First-principles data

wurtzite GaN [P63mc], B on Ga's site next to F on N's site, charge +1, spin 1/2, about C1 symmetry, nucleus: Ga with 3 N at 1.91 to 1.92 Å and 1 F at 1.97 Å, 3.33 Å from the atom with the most spin
functional: DD-PBE0 on HSE06 geometries
remark: this charge is never the stable one; the isotropic part lacks core polarization
A_iso(⁶⁹Ga): 99.1 MHz
dipolar hyperfine coupling T(⁶⁹Ga) (A∥ = A_iso + 2T): 9.71 MHz

β-gallium oxide [C2/m], Ir at the Ga position (IrGa), charge +1, spin 1/2, on the Ga site with 6 O at a mean 2.00 Å, about Cs symmetry, nucleus: Ga with 4 O at 1.82 to 1.91 Å, 3.36 Å from the atom with the most spin
functional: PBEsol on HSE06 geometries
remark: the isotropic part lacks core polarization
A_iso(⁶⁹Ga): 40.4 MHz
dipolar hyperfine coupling T(⁶⁹Ga) (A∥ = A_iso + 2T): 3.43 MHz